gas-phase reaction Rh(EtCp)(chd) + NH3 → Rh(NH2)(chd) + EtCpH, chd: 1,3-cyclohexadiene by PBE0-D3(BJ) (remark: not checked against measurements; the saddle lies below the separated products; the barrier from the reactants' complex may be much higher) -> ΔH‡ (298 K), one step, relative to separated reactants 156.5 kJ mol⁻¹, S(TS) − ΣS(separated reactants) at 298 K and 1 bar, one step -152 J/(mol K)
amorphous multicomponent oxide with In, Ga and Zn cations in a mole ratio of 5:1:3, O atom (bonded to 3 In at 2.04 to 2.14 Å), non-defective cell, melt-quench realization 4 by LAK on r2SCAN geometries (remark: such values missed their lab check; a learned potential made the glass; the sign means little, as η is near 1) -> electric quadrupole coupling constant C_Q of the O-17 nucleus 3.89 MHz
H2O2 adsorbed on Si(100)-(2×1), with one F on each dimer atom, coverage 0.85 per nm², intact by HSE06-D3//r2SCAN+rVV10 (remark: not checked against measurements; at best metastable, as a reacted form is lower in r2SCAN+rVV10) -> adsorption energy (negative if bound) -0.35 eV
cubic BAs [F-43m], interstitial Ni, neutral, 1e20 defects/cm³, 300 K, relaxation-time approximation by PBEsol (partly with r2SCAN force constants) + T-matrix and Boltzmann transport (remark: the same calculation in r2SCAN missed its lab check) -> frequency up to which the spectral thermal conductivity integrates to 50% of κ_lat 4.8 THz, phonon mean free path at 50% cumulative thermal conductivity 160 nm
zinc-blende CSi, Rh_C defect by hybrid DFT (HSE06) -> distance between Rh and its nearest neighbor Si in the +1 charge state 2.17 Å, rhodium displacement from the lattice site in the +1 charge state 0.00 Å
gaseous Ir(CO)(N2), name: carbonyl(dinitrogen)iridium by ωB97X-D3(BJ) -> zero-point vibrational energy (ZPVE) 0.447 eV, minimum harmonic frequency ω_min 70 cm⁻¹, highest vibrational frequency in the harmonic approximation 2438 cm⁻¹
isolated system of one neutral lanthanum atom and one neutral bismuth atom, lowest electronic state found, unrestricted calculation by scalar-relativistic r2SCAN -> expectation value of the total spin-squared operator S² at r = 0.9 Å 12.01, expectation value of the total spin-squared operator S² at r = 1 Å 2.07, expectation value of the total spin-squared operator S² at r = 1.1 Å 2.01, expectation value of the total spin-squared operator S² at r = 1.2 Å 2.01, expectation value of the total spin-squared operator S² at r = 1.3 Å 2.01, expectation value of the total spin-squared operator S² at r = 1.4 Å 2.01
tetragonal (P42/nmc) phase of HfO₂ with cation-site Sc on 6.25% of cation sites and anion-site F on 3.12% of anion sites, relaxed lattice parameters and positions (zero stress), one Hf₃₀Sc₂O₆₂F₂ SQS, no configurational averaging by DFT-PBEsol (remark: the same calculation in r2SCAN+rVV10 missed its lab check) -> orientationally averaged static dielectric constant, clamped cell 72.0, smallest principal static relative permittivity, strain-clamped 19.0, intermediate principal static κ at fixed strain 67.2, maximum principal static dielectric constant, strain-clamped 130.0
aqueous-phase reaction of HF plus H₃O⁺ with the tin silicate model cluster Sn(OH)₃–OSi(OH)₃ that breaks the Sn–O bond, 3 more waters included explicitly, 1 mol dm⁻³ etchant with its components already associated, metal first takes up the new ligand by ωB97M-V/C-PCM//B3LYP-D4 (remark: this method missed its lab check; the change with temperature is unreliable; the metal has fewer neighbors than in many solids, so may react far more easily than its film; the metal may hold too few waters; ωB97M-V's barriers on metals are below measured ones; forms with a further bridge, which can be much lower, were left out) -> log₁₀(k_TST/s⁻¹) per bond (80 °C, [preassociated etchant] = 1 M) -0.7
gaseous HfCl3(NHMe)⁻, doublet, anion of: trichloro(methylamido)hafnium by ωB97X-D3(BJ) -> length of the shortest bond between central Hf and ligand Cl 2.437 Å, maximum Hf–Cl distance (central atom to ligand) 2.459 Å, distance between Hf and N 2.062 Å, θ_min(Cl–Hf–Cl) 95 °, largest chlorine–hafnium–chlorine bond angle 158 °, smallest angle between Hf–Cl and Hf–N bonds at the same Hf atom 90 °
am-InGaZnO₄, O atom (bonded to 1 In, 1 Ga and 2 Zn; 2.96 Å from the defect) at interstitial H (charge +1; as a hydroxyl; nearest metals Zn at 2.4 Å, Zn at 2.5 Å, Zn at 2.5 Å, In at 2.7 Å and Ga at 2.9 Å) by DFT (r2SCAN) (remark: such values missed their lab check; a learned potential made the glass) -> electric quadrupole coupling constant C_Q of the O-17 nucleus 3.18 MHz, EFG asymmetry parameter η 0.70
the reaction CNH2* → CNH* + H* on Ru(10-11) by RPBE//rev-vdW-DF2 (remark: not checked against measurements) -> surface reaction energy ΔE, each adsorbate in its own cell -0.07 eV
Ag₂Na [Fd3̄m], cell and coordinates from the r²SCAN meta-GGA by LAK -> v_F (Fermi-surface average) 10.8 ×10⁵ m/s
LiNbO₃ [R3c], LiNbO₃ structure, under uniaxial tensile stress along [0001] by DFT (r2SCAN) (remark: past the first instability in r2SCAN) -> d(Li–O) of the most stretched bond at tensile strain ε = 12.5% 2.326 Å, d(Li–O) of the most stretched bond at tensile strain ε = 15% 2.391 Å, d(Li–O) of the most stretched bond at tensile strain ε = 17.5% 2.468 Å, d(Li–O) of the most stretched bond at tensile strain ε = 20% 2.570 Å, d(Li–O) of the most stretched bond at tensile strain ε = 22.5% 2.688 Å, d(Li–O) of the most stretched bond at tensile strain ε = 25% 2.787 Å
the gas-phase dissociative electron attachment e⁻ + FeF(CO)4 → Fe(CO)4 + F⁻ by B2GP-PLYP-D3(BJ)//ωB97X-D3(BJ) (remark: not checked against measurements; a ground state's spin is unsure; spin-contaminated) -> thermochemical threshold E_th(0 K) 0.41 eV
gas-phase dissociation GeCpMe3 → GeCpMe2 + CH3 by r2SCAN-D4//ωB97X-D3(BJ) (remark: not checked against measurements) -> bond strength (BDE, 0 K) 3.11 eV
β-Si₃N₄(0001) (6.0 NH₂/nm², 6.0 NH/nm²), N atom (in Cl2H2NZr; bonded to 2 H and Zr) of the adsorbed product of the step N-ZrCl3* + NH3 → N-ZrCl2(NH2)* + HCl (earlier: ZrCl4 binds at N-H and loses Cl as HCl), θ = 0.67 nm⁻² by r2SCAN+rVV10 (remark: the product may have lower forms) -> internuclear distance of the nitrogen-hydrogen bond 1.01 Å, internuclear distance of the nitrogen-zirconium bond 2.07 Å, vertical position with respect to the top non-H surface atom prior to adsorption 1.9 Å
isolated system of one neutral phosphorus atom and one neutral lutetium atom, lowest electronic state found, positive when Lu carries the partial positive charge by scalar-relativistic r2SCAN -> electric dipole moment at an internuclear distance of 1.2 Å 1.89 D, electric dipole moment at an internuclear distance of 1.3 Å 0.47 D, electric dipole moment at an internuclear distance of 1.4 Å -0.17 D, electric dipole moment at an internuclear distance of 1.5 Å 0.42 D, electric dipole moment at an internuclear distance of 1.6 Å 1.43 D, electric dipole moment at an internuclear distance of 1.8 Å 3.53 D
gas-phase EI fragmentation IrOBr₂ + e⁻ → [IrOBr]⁺ + Br + 2e⁻ by CCSD(T)//ωB97X-D3(BJ) (remark: not checked against measurements; some of this molecule's thresholds have a large triples correction; spin-contaminated) -> thermochemical threshold E_th(0 K) 12.28 eV
α-quartz O₂Si [P3₂21], (V_Si–P_Si) defect complex, charge 0, spin 1/2, about C1 symmetry, nucleus: O with 1 O at 1.33 Å and 1 Si at 1.69 Å, part of the defect, 1.33 Å from the atom with the most spin by r2SCAN on HSE06 geometries -> ¹⁷O C_Q -12.9 MHz, net spin within the atom's Voronoi cell 0.271 electrons
bare NiAl(110), Cl atom (bonded to Al and 2 Ni of the surface) of reacted SOCl2 (split into OS (on Al and Ni) and 2 × Cl (on Al and Ni)), coverage 1.08 per nm² by r2SCAN on r2SCAN+rVV10 geometries (remark: other products may be lower) -> Cl Bader charge (ground state) -0.70 e, Bader charge of Cl with the core hole (hole charge included) -0.13 e, adsorbate Bader electron gain in the core-hole state (overstates charge transfer) 0.47
Ti-doped tetragonal Hf₀.₅Zr₀.₅O₂ (P42/nmc) with 6.25% of the cation sites substituted, coherent with the (111) plane of the polar phase at 0% biaxial strain, in its own most stable orientation, one SQS supercell (Hf₁₅Zr₁₅Ti₂O₆₄) by HSE06 on r2SCAN+rVV10 geometries (remark: the same calculation in r2SCAN+rVV10 missed its lab check) -> energy above the polar Pca2_1 film 32.0 meV per formula unit
NTi [Fm3̄m], tensile axis ∥ [110], all other σ_ij = 0 by DFT (r2SCAN) -> d(Ti–N) of the most stretched bond at tensile strain ε = 0% 2.116 Å, d(Ti–N) of the most stretched bond at tensile strain ε = 1% 2.123 Å, d(Ti–N) of the most stretched bond at tensile strain ε = 2.5% 2.135 Å, d(Ti–N) of the most stretched bond at tensile strain ε = 5% 2.155 Å, d(Ti–N) of the most stretched bond at tensile strain ε = 7.5% 2.177 Å, d(Ti–N) of the most stretched bond at tensile strain ε = 10% 2.200 Å
bare Mo(110) slab, surface Mo atom (bonded to 10 Mo, and to O and C of the adsorbate; 0.1 Å above the adsorbate-free surface's top heavy atom) beside the adsorbed product of the step OMe* → O* + CH3* (earlier: OMe is adsorbed alone), θ = 0.89 nm⁻² by RPBE ΔSCF on r2SCAN+rVV10 geometries (remark: the product may have lower forms) -> Mo 3d5/2 XPS peak position on a Fermi-referenced binding-energy scale calibrated with one measured line 227.89 eV, XPS chemical shift of Mo 3d5/2 from the substrate component 0.00 eV